r2SCAN with semicore states predicts that a Zn atom (bonded to 5 O at 1.93 to 2.41 Å) in a-InGaZnO (In:Ga:Zn = 5:1:6) (quenched, defect-free, sample ID 4) (remark: such values missed their lab check; a learned potential made the glass) has a ⁶⁷Zn quadrupole coupling constant (C_Q) of -18.2 MHz.

B2GP-PLYP-D3(BJ)//ωB97X-D3(BJ) gives the gas-phase dissociative electron attachment e⁻ + GaMe2(NCO) → GaMe(NCO)⁻ + CH3 (remark: not checked against measurements) a 0 K thermochemical limit for the reaction of 1.26 eV.

DFT-r2SCAN predicts that the stacking fault (4,3) on (0001) in SiC (P63mc) (6H polytype, Zhdanov numbers counted towards the Si face, repeated every 48 Å) (remark: not checked against measurements) has a theoretical decrease in band gap of 0.174 eV, a ΔE_v relative to the perfect crystal of 0.001 eV and a ΔE_c relative to the perfect crystal (positive = higher in energy) of -0.173 eV.

ωB97M-V//ωB97X-D3(BJ) gives gaseous As(OH)2 (name: dihydroxoarsenic) (remark: not checked against measurements) an IE_v of 7.79 eV, an adiabatic ionization energy of 7.46 eV, an electron affinity (vertical) of 0.22 eV, an EA (adiabatic) of 0.78 eV and a vertical detachment energy (VDE) of the anion of 1.03 eV.

r2SCAN molecular dynamics gives one impact of a neutral 4 eV Xe atom on Pt(111) without adsorbates (polar angle of incidence 45°, impact parameters of 0.97 Å and 1.34 Å with respect to two first-layer Pt atoms, surface temperature 0 K, depth counted downward from the top host atom) (remark: one trajectory, not a mean) a rise in potential energy 430.8 fs into the simulation of 0.63 eV.

LAK on r2SCAN geometries gives an O atom (neighbours In at 2.10 Å (which has 5 O), In at 2.12 Å (3 O), In at 2.21 Å (5 O), In at 2.37 Å (5 O); 4.89 Å from the defect) at an O vacancy holding one H (charge 0; as H on metal; the missing O was bonded to 2 In and 1 Ga; nearest metals Ga at 1.9 Å, In at 2.2 Å, In at 2.3 Å, In at 3.4 Å and In at 3.5 Å) in amorphous In-Ga oxide (In:Ga = 2:1) (remark: a learned potential made the glass; this form is never the stable one in HSE06) a site-projected s spin magnetisation (PAW sphere) of 0.007 electrons and a p spin population ρ_p inside the atom's PAW sphere of 0.076 electrons.

LAK + Boltzmann transport with a constant mean free path gives LaNi2Si (R-3m) (after r2SCAN structural relaxation) (remark: the same calculation in r2SCAN missed its lab check; so anisotropic that a polycrystal's value can lie far from the mean) a weak-field ordinary Hall coefficient at 295 K with the magnetic field along the a axis of 2.48 ×10⁻¹⁰ m³/C, a normal Hall coefficient at 295 K in a weak magnetic field parallel to c (negative for n-type conduction) of 3.24 ×10⁻¹⁰ m³/C and an ordinary Hall coefficient R_0 in the weak-field limit at 295 K, averaged over directions (negative for electron-like carriers) of 2.73 ×10⁻¹⁰ m³/C.

CCSD(T)//ωB97X-D3(BJ) predicts that the gas-phase dissociative electron attachment e⁻ + HfCl3I → HfCl2I⁻ + Cl (remark: not checked against measurements) has a 0 K thermochemical limit for the reaction of 3.72 eV.

harmonic transition-state theory on optB88-vdW//rev-vdW-DF2 predicts that the surface reaction SiH2I2(a) → SiH2I(a) + I(a) on the Si termination of hexagonal MoSi2(10-11) (remark: the same calculation in rev-vdW-DF2 missed its lab check on barriers; the surface itself rearranges) has a base-10 logarithm of the forward reaction rate constant in s⁻¹ at 200 °C of 8.3, a base-10 logarithm of the forward reaction rate constant in s⁻¹ at 300 °C of 9.0, a base-10 logarithm of the forward reaction rate constant in s⁻¹ at 400 °C of 9.5, a log10 k_b (s⁻¹ per site, unit coverages) at 300 °C of -1.2 and a log10 of the fraction of gas-phase collisions with the surface that lead to reaction at 300 °C of -1.8.

r2SCAN+rVV10 gives Si dangling-bond defect of the Si_2O≡Si type near the interface of Al2O3 on Si(001) (0.6 Å into the Si from interface 1, the upper (001) face of Si against Al2O3, total charge 0, reaction: Si• + H2O → Si-OH + H) (remark: one path at one site in one model; the released atom ends up bonded, not free; an end point may not be fully relaxed; more than one step, with one saddle converged; not checked against measurements) a saddle-point energy relative to the neutral dangling bond and H2O at infinite separation of -0.13 eV.

r2SCAN + Landauer transport predicts that Si at the Σ9 (221)[1-10] symmetric tilt grain boundary in fcc Ir (solute in interstitial positions, 4.51 per nm² of boundary area) (remark: this method missed its lab check on pure metals' clean boundaries; may not be converged) has a RA_doped − RA_clean of 0.065 fΩ m², a specific resistance (resistance × area) of 0.700 fΩ m², an electron reflection coefficient R (mean) of 57.8 % and a G/A (Landauer) of 0.8257 ×10¹⁵ S/m².

BEEF-vdW on rev-vdW-DF2 geometries predicts that an ordered monolayer of the silanetriol C10H7F17O3Si (O-H* + R-Si(OH)3 → O-Si(OH)2R* + H2O, R = 1H,1H,2H,2H-perfluorodecyl) on α-quartz SiO2(0001) with 9.7 geminal silanols per nm² (remark: this kind of calculation missed its lab check; the silanes aren't cross-linked) has a more stable of the coverages 2.44 and 3.25 by energy per molecule of 2.44 molecules/nm².

DFT-r2SCAN predicts that Ag at the Cu Σ11 (332) symmetric tilt GB with [1-10] tilt axis (fcc) (1 solute atom per 1.20 nm²) (remark: only its sign was checked against measurements) has a change in ideal work of separation per segregant atom, Rice-Wang thermodynamic model, segregant remaining at its as-fractured site (negative if embrittling) of -0.12 eV and an areal change in separation energy caused by the solute, with no solute rearrangement to other sites on the fracture surface of -0.02 J m-2.

ωB97X-D3(BJ) gives the entrance-channel complex of the gas-phase Ru(CH2CHCHCH2)(CO)2 + HI → RuH(CH2CHCHCH2)I(CO)2 oxidative addition (calculated as a singlet) an entropy relative to the separated reactants at 298 K and 1 bar of -141.3 J/(mol K) and a total Hirshfeld charge of the reactant 1 fragment of -0.18 e.

harmonic transition-state theory on r2SCAN+rVV10//rev-vdW-DF2 gives *CH3I → *CH3 + *I on NiSi2(111) (Si-terminated) (remark: the same calculation in rev-vdW-DF2 missed its lab check on barriers) a base-10 logarithm of the forward reaction rate constant in s⁻¹ at 200 °C of 5.7, a base-10 logarithm of the forward reaction rate constant in s⁻¹ at 300 °C of 6.8, a base-10 logarithm of the forward reaction rate constant in s⁻¹ at 400 °C of 7.5, a log10 k_b (s⁻¹ per site, unit coverages) at 300 °C of -11.5 and a log10 of the fraction of gas-phase collisions with the surface that lead to reaction at 300 °C of -4.9.

LAK on r2SCAN geometries predicts that an In atom (neighbours O at 2.02, 2.07, 2.08 and 2.10 Å; nearest metal Zn at 3.20 Å; 4.49 Å from the defect) at an O vacancy holding one H (charge 0; as H on metal; the missing O was bonded to 1 In and 2 Zn; nearest metals Zn at 1.3 Å, Zn at 2.1 Å, In at 2.1 Å, Ga at 3.1 Å and Zn at 3.7 Å) in underdense amorphous InGaZnO4 of density 5.53 g/cm³ (remark: not checked against measurements; a learned potential made the glass; it may ionize in a larger cell; the isotropic part lacks core polarization; this form is never the stable one in HSE06) has an A_iso(¹¹⁵In) of 116 MHz, a smallest-magnitude principal value of the ¹¹⁵In hyperfine tensor of 114 MHz, an intermediate-magnitude principal value of the ¹¹⁵In hyperfine tensor of 115 MHz and a largest-magnitude principal value of the ¹¹⁵In hyperfine tensor of 119 MHz.